{"formula": "diantimony trisulfide (Sb2S3)", "sg": "P-3m1, No. 164", "case": "freestanding sheet, 2 layers", "xc": "HSE06@PBE", "calculated bandgap [eV]": 0.93, "expt.": "bulk Sb2S3 (antimonite, Pnma): band gap = 1.7 eV"}
{"formula": "ZrS2", "sg": "P63mc", "case": "sheet, 1 layer", "xc": "PBE+D3(BJ)", "formation enthalpy [eV/atom]": -1.56}
{"formula": "β-nickel diarsenide", "case": "point defect Al_Ni, 25% Al", "xc": "MS2", "DOS near E_F (about ±0.4 eV) [states/eV per atom]": 0.285}
{"formula": "TiSSe", "case": "freestanding sheet", "xc": "DFT (PBEsol)", "remark": "doubtful", "DOS near E_F (about ±0.4 eV) [states/eV per atom]": 0.241}
{"formula": "copper (Cu)", "case": "point defect V_Cu⁰, 27-atom cell, from the pure elements", "xc": "EAM (force field)", "ΔE_f [eV]": 1.29, "expt.": "Cu (fcc, Fm-3m): vacancy formation energy = 1.17 eV (differential dilatometry)"}
{"formula": "ZrMoP2", "sg": "Imm2", "xc": "WC", "average volume per atom [Å³ per atom]": 16.1}
{"formula": "NiCu", "sg": "P-6m2", "case": "(11-20) surface, 3.7 Å film", "xc": "EAM (force field)", "γ_surf [J m⁻²]": 2.85}
{"formula": "GaAlN2", "case": "(11-20)-oriented film, about 8 Å thick, with Sc for the outermost Ga", "xc": "DFT (PBE)", "calculated direct band gap [eV]": 2.226}
{"formula": "Cu2InAlO4", "sg": "P-3m1", "case": "(10-10) surface, 13.5 Å film", "xc": "PBE+U+D3(BJ)", "remark": "doubtful: it includes the strain energy of another functional's geometry", "γ_surf [J m⁻²]": 0.74}
{"formula": "WMoSe3S", "case": "freestanding sheet", "xc": "DFT (PBEsol)", "remark": "doubtful", "electron affinity [eV]": 3.58}
{"formula": "ZrTiN2", "sg": "P4/mmm, No. 123", "case": "point defect V_N⁰ (next to 4 Ti and 2 Zr), 32-atom cell", "xc": "DFT (PBE)", "average outward relaxation of the first-neighbor shell around the defect [Å]": 0.122, "maximum host-atom displacement Δr_max [Å]": 0.156}
{"formula": "SnHgSe2", "sg": "Cm, No. 8", "case": "freestanding sheet, 3 layers", "xc": "HSE06@PBE", "ionisation energy [eV]": 5.77}
{"formula": "awaruite (Ni3Fe)", "case": "(111) slab, 4.1 Å film", "xc": "DFT (PBE)", "workfunction [eV]": 4.96}
{"formula": "MgInAlO4", "sg": "R3m, No. 160", "xc": "DFT (PBEsol)", "average volume per atom [Å³ per atom]": 11.2}
{"formula": "Hf3TiC4", "sg": "R-3m, No. 166", "case": "(11-20) slab, 6.4 Å film", "xc": "DFT (PBE)", "remark": "doubtful: it includes the strain energy of another functional's geometry", "γ_surf [J m⁻²]": 3.51}
{"formula": "WSnS4", "sg": "Pmma", "xc": "DFT-LDA", "remark": "doubtful: it relaxed to a cell whose proportions differ from the given one's by over 8%", "average volume per atom [Å³ per atom]": 19.0}